DFT results

r²SCAN predicts that Al-site Sc complexed with Al-site Hf in wurtzite aluminium nitride (P6₃mc) (q = +1) (remark: such values missed their lab check, which had only other elements) has an initial-state ΔBE(Al 2p) vs. defect-free crystal (single atom at r = 2.7 Å from defect center) of 0.45 eV, an initial-state ΔBE(Al 2p) vs. defect-free crystal (single atom at r = 2.8 Å from defect center) of 0.45 eV, an initial-state ΔBE(Al 2p) vs. defect-free crystal (single atom at r = 3.7 Å from defect center) of 0.58 eV, an initial-state ΔBE(Al 2p) vs. defect-free crystal (single atom at r = 4.1 Å from defect center) of 0.24 eV, an Al 2p ΔBE (initial state, defective minus perfect crystal, 2-atom average at 4.4 Å from the defect center) of 0.33 eV and an initial-state ΔBE(Al 2p) vs. defect-free crystal (single atom at r = 6.1 Å from defect center) of 0.55 eV.
r²SCAN gives H at an interstitial site complexed with Al-site La in alpha-aluminum(III) oxide (R3̄c) (q = +1) (remark: such values missed their lab check, which had only other elements) an Al 2p ΔBE (initial state, defective minus perfect crystal, 2-atom average at 2.1 Å from the defect center) of 0.48 eV, an initial-state ΔBE(Al 2p) vs. defect-free crystal (single atom at r = 2.8 Å from defect center) of 0.57 eV and an initial-state ΔBE(Al 2p) vs. defect-free crystal (single atom at r = 4.0 Å from defect center) of 0.35 eV.
r²SCAN predicts that N on O's site next to a vacancy of O in rhombohedral LaAlO3 (R-3c) (charge -1) (remark: such values missed their lab check, which had only other elements) has an initial-state ΔBE(Al 2p) vs. defect-free crystal (single atom at r = 1.4 Å from defect center) of -0.48 eV, an initial-state ΔBE(La 3d) vs. defect-free crystal (single atom at r = 2.2 Å from defect center) of -0.46 eV, an initial-state ΔBE(La 3d) vs. defect-free crystal (single atom at r = 2.3 Å from defect center) of -0.50 eV, an initial-state ΔBE(Al 2p) vs. defect-free crystal (single atom at r = 2.9 Å from defect center) of -0.42 eV, an initial-state ΔBE(Al 2p) vs. defect-free crystal (single atom at r = 3.1 Å from defect center) of -0.08 eV and an initial-state ΔBE(La 3d) vs. defect-free crystal (single atom at r = 3.4 Å from defect center) of -0.41 eV.